| Formula | System | Theory | Remark | Result |
|---|---|---|---|---|
| amorphous Si<sub>3</sub>N<sub>4</sub> film surface with NH<sub>2</sub> and NH site densities of 4.3 and 4.3 nm⁻², respectively | ethanol adsorbed, cell footprint 1.16 nm² | transition-state theory on rev-vdW-DF2//r2SCAN+rVV10 | not checked against measurements; one patch of a glass that a learned potential made; the slab has a lower form | Arrhenius activation energy for molecular desorption (250 °C) 0.71 eV; decadic logarithm of the molecular desorption rate constant in s⁻¹ at 150 °C 8.1; decadic logarithm of the molecular desorption rate constant in s⁻¹ at 250 °C 9.7; decadic logarithm of the molecular desorption rate constant in s⁻¹ at 350 °C 10.8; decadic logarithm of the molecular desorption rate constant in s⁻¹ at 450 °C 11.6 |
| a-Al<sub>2</sub>O<sub>3</sub> with a surface OH coverage of 7.2 per nm² | tricarbonyl(cycloheptatriene)molybdenum adsorbed on a full inhibitor layer of butylphosphonic acid (bound by BuPO3H2 + OH* → PC4H10O3* + H2O; 5.4 per nm²), less one molecule per cell,, cell footprint 1.11 nm² | transition-state theory on HSE06-D3(BJ)//r2SCAN+rVV10 | not checked against measurements; one patch of a glass that a learned potential made; the reference layer relaxed to a lower form; the slab has a lower form; with estimated vibrations | Arrhenius activation energy for molecular desorption (250 °C) 0.64 eV; decadic logarithm of the molecular desorption rate constant in s⁻¹ at 150 °C 10.4; decadic logarithm of the molecular desorption rate constant in s⁻¹ at 250 °C 11.8; decadic logarithm of the molecular desorption rate constant in s⁻¹ at 350 °C 12.8 |